DFT results

[PBEsol on HSE06 geometries] m-HfO2, F_O-La_Hf, charge +1, spin 1/2, on the O site with 3 Hf at a mean 2.08 Å, about C1 symmetry, nucleus: Hf with 7 O at 2.01 to 2.32 Å, 2.11 Å from the atom with the most spin (remark: the isotropic part lacks core polarization): ¹⁷⁷Hf isotropic hyperfine parameter a_iso = -15.6 MHz, axial part (A∥ − A_iso)/2 of the ¹⁷⁷Hf hyperfine tensor = 1.45 MHz